Computed values

With HSE06, we obtain for PbHg2CdF8 in I-4m2 a calculated direct band gap of 4.23 eV, a calculated energy gap including spin-orbit interaction of 3.38 eV and a calculated E$_g$^dir (with SOC) of 4.20 eV.
With r2SCAN, we obtain for ordered Ba$_{0.5}$Sr$_{0.5}$Pd$_2$ in F$\bar{4}$3m a number of 5p electrons per barium atom in filled states of 5.9, a mean energy of the filled barium 5p states measured from the Fermi level of -13.91 eV, a number of 4d electrons per palladium atom in filled states of 9.5 and a mean energy of the filled palladium 4d states measured from the Fermi level of -2.80 eV.
Calculations on TlPuSn2I8 in P2/m with r2SCAN+U yield an energy above the ground-state hull of 44 meV atom⁻¹ and a theoretical density of 5.21 g/cm3.
With r2SCAN+rVV10, we obtain for AgKCs$_2$O$_2$ in Pnnm a formation energy of -1.05 eV/atom.
With r2SCAN+rVV10, we obtain for SbBO$_3$ in P2$_1$/c an effective hole mass along a direction tilted 13° from the normal to the b–c plane of 0.95 mₑ, an effective mass of holes at 13° to the c-axis of 2.5 mₑ and a b-axis hole mass m$_h$,b of 4.1 mₑ.
Calculations on ScZrCSe in P-3m1 with r2SCAN yield a PDOS(E$_F$) of scandium 3d orbitals per eV per atom of Sc of 0.54, a PDOS(E$_F$) of zirconium 4d orbitals per eV per atom of Zr of 0.32, a PDOS(E$_F$) of carbon 2p orbitals per eV per atom of C of 0.029 and a PDOS(E$_F$) of selenium 4p orbitals per eV per atom of Se of 0.036.
Calculations on PuSrCsCl$_6$ in P$\bar{3}$1c with r2SCAN+rVV10 yield an energy above the ground-state hull of 67 meV atom⁻¹, a cohesive energy of 4.15 eV/atom, a theoretical density of 3.36 g/cm3 and a formation energy per atom including spin-orbit coupling of -2.554 eV/atom.
With r2SCAN+rVV10, we obtain for K3LiPu2S6 in C2/m an average net Bader charge per K atom of 0.80 e, an average net Bader charge per Li atom of 0.92 e, an average net Bader charge per Pu atom of 1.98 e and an average net Bader charge per S atom of -1.21 e.
Calculations on GaIn$_5$Zn in C2/c with r2SCAN yield an ω$_p$ of 6.96 eV, an rms electron group velocity at E$_F$ of 10.3 ×10⁵ m/s, a ρ$_0$ × λ of 11.3 ×10⁻¹⁶ Ω m², a minimum plasma energy ħω_p of 6.43 eV, a plasma frequency along the direction where it is highest of 7.61 eV and a figure of merit ρλ along the optimal transport axis of 9.91 ×10⁻¹⁶ Ω m².
With r2SCAN, we obtain for ZnAu$_{14}$Cr in Amm2 a magnetization M of 0.27 μB/atom.
With r2SCAN, we obtain for lanthanum polyphosphate (LaP$_3$O$_9$) in C222$_1$ an elastic stiffness C44 of 11.0 GPa, an elastic stiffness C55 of 17.1 GPa and an elastic stiffness C66 of 24.8 GPa.
With r2SCAN+rVV10, we obtain for C$_{11}$H$_{11}$NO$_3$ in P$\bar{1}$ a DOS effective mass m$_d$* of the conduction band of 4.4 mₑ, an effective density of states at the conduction band edge at 300 K of 2.3e+20 cm⁻³, an energy of the next conduction band above the lowest one of 0.01 eV, a hole effective mass of 12 mₑ, a m$_{dh}$* of 12 mₑ and a valence band effective density of states N$_v$ at 300 K of 1e+21 cm⁻³.